Simulation summary

alpha-B in R-3m, (10-11) surface, 12.0 Å film; r²SCAN+D3(BJ); theoretical band gap 0.00 eV [experimental value: bulk B (phase not stated): band gap 1.55 eV (298 K)]
Au3Sn in Cmcm; SG4; theoretical band gap 0.00 eV